First-principles data

We ran DFT-r2SCAN on LaAu₉Bi₂ in R3̄m, no. 166 and found that its plasma frequency is 3.09 eV, its rms Fermi velocity is 4.59 ×10⁵ m/s, its resistivity times mean free path is 25.3 ×10⁻¹⁶ Ω m², its lowest plasma frequency is 2.77 eV, its highest plasma frequency is 3.24 eV and its resistivity times mean free path along best axis is 23.4 ×10⁻¹⁶ Ω m².
When NaGa₄ in I4/mmm, no. 139 is calculated with DFT-r2SCAN, the plasma frequency is 5.55 eV, the rms Fermi velocity is 11.4 ×10⁵ m/s, the resistivity times mean free path is 18.9 ×10⁻¹⁶ Ω m², the lowest plasma frequency is 2.90 eV, the highest plasma frequency is 6.48 eV and the resistivity times mean free path along best axis is 14.0 ×10⁻¹⁶ Ω m².
We ran DFT-r2SCAN on YIrB in P6̄m2, no. 187 and found that its plasma frequency is 5.63 eV, its rms Fermi velocity is 5.17 ×10⁵ m/s, its resistivity times mean free path is 8.94 ×10⁻¹⁶ Ω m², its lowest plasma frequency is 4.13 eV, its highest plasma frequency is 6.25 eV and its resistivity times mean free path along best axis is 7.97 ×10⁻¹⁶ Ω m².
When RhPt5In2 in Pbam is calculated with DFT-r2SCAN, the plasma frequency is 4.48 eV, the rms Fermi velocity is 3.79 ×10⁵ m/s, the resistivity times mean free path is 10.4 ×10⁻¹⁶ Ω m², the lowest plasma frequency is 4.33 eV, the highest plasma frequency is 4.57 eV and the resistivity times mean free path along best axis is 10.0 ×10⁻¹⁶ Ω m².
When WIr₂Zn in P4/mmm, no. 123 is calculated with DFT-r2SCAN, the plasma frequency is 6.87 eV, the rms Fermi velocity is 7.80 ×10⁵ m/s, the resistivity times mean free path is 8.53 ×10⁻¹⁶ Ω m², the lowest plasma frequency is 6.33 eV, the highest plasma frequency is 7.12 eV and the resistivity times mean free path along best axis is 7.85 ×10⁻¹⁶ Ω m².
We ran DFT-r2SCAN on BaNi2Cu3 in Cmcm and found that its plasma frequency is 2.76 eV, its rms Fermi velocity is 2.60 ×10⁵ m/s, its resistivity times mean free path is 18.0 ×10⁻¹⁶ Ω m², its lowest plasma frequency is 1.89 eV, its highest plasma frequency is 3.31 eV and its resistivity times mean free path along best axis is 13.3 ×10⁻¹⁶ Ω m².
When UTcS3 in Pnma is calculated with DFT-r2SCAN, the plasma frequency is 0.97 eV, the rms Fermi velocity is 1.22 ×10⁵ m/s, the resistivity times mean free path is 68.1 ×10⁻¹⁶ Ω m², the lowest plasma frequency is 0.96 eV, the highest plasma frequency is 0.97 eV and the resistivity times mean free path along best axis is 65.3 ×10⁻¹⁶ Ω m².
When V3PtN in C2/m is calculated with DFT-r2SCAN, the plasma frequency is 2.46 eV, the rms Fermi velocity is 1.92 ×10⁵ m/s, the resistivity times mean free path is 17.0 ×10⁻¹⁶ Ω m², the lowest plasma frequency is 2.00 eV, the highest plasma frequency is 2.97 eV and the resistivity times mean free path along best axis is 12.0 ×10⁻¹⁶ Ω m².